{"compound": "diamond-cubic Ge", "space_group": "Fd-3m, No. 227", "system": "vacancy–Bi complex (V_{Ge}–Bi_{Ge}), at the measured lattice, charge -2, spin 1/2, about Cs symmetry, nucleus: Ge with 4 Ge at 2.46 to 2.52 Å, 2.52 Å from the atom with the most spin, mean of 2 alike", "method": "PBEsol on HSE06 geometries", "remark": "probably depends on the cell's size; sensitive to the k-mesh; the isotropic part lacks core polarization", "isotropic ⁷³Ge hyperfine constant [MHz]": -13.0, "uniaxial part (A∥ − A_iso)/2 of the Ge-73 hyperfine tensor [MHz]": -2.28}
{"compound": "rutile GeO2", "system": "Rh replacing Ge, charge +1, spin 1, about D2h symmetry, nucleus: Ge with 6 O at 1.87 to 1.95 Å, 3.47 Å from the atom with the most spin, mean of 4 alike", "method": "HSE06", "remark": "the isotropic part lacks core polarization", "isotropic ⁷³Ge hyperfine constant [MHz]": 0.97, "uniaxial part (A∥ − A_iso)/2 of the Ge-73 hyperfine tensor [MHz]": -0.03}
{"compound": "zinc-blende GeSi", "system": "P–P complex (P_{Si}–P_{Ge}), an ordered alloy, charge +1, spin 1/2, about C3v symmetry, nucleus: Ge with 4 Si at 2.40 Å, 6.19 Å from the atom with the most spin, mean of 3 alike", "method": "DD-PBE0 on HSE06 geometries", "remark": "rough, as it's sensitive to the k-mesh; the isotropic part lacks core polarization", "isotropic ⁷³Ge hyperfine constant [MHz]": -9.68, "uniaxial part (A∥ − A_iso)/2 of the Ge-73 hyperfine tensor [MHz]": -0.66}